DFT results

MnSbSe2Br in Pnma
functional: r²SCAN+rVV10
frequency of the highest phonon mode: 231 1/cm
highest LO phonon frequency at Γ: 231 1/cm
arithmetic mean of the phonon frequencies: 122 1/cm
Debye temp. (from avg. phonon frequency): 234 K
width of the widest forbidden frequency range between phonon bands: 0 1/cm
zero-point vibrational energy: 22.7 meV/atom

rhombohedral GeP₂Se₆ in R3, no. 146, for T = 300 K
functional: r²SCAN+rVV10
κ_ph: 2.6 W/m-K
isotopically pure lattice thermal conductivity: 2.6 W/m-K
κ_ph with boundary scattering for 100 nm grains: 1.7 W/m-K
lattice thermal diffusivity: 1.7 mm²/s
C_V: 1.53 MJ/(m³ K)
C_v-weighted anharmonic phonon linewidth as % of frequency: 1.7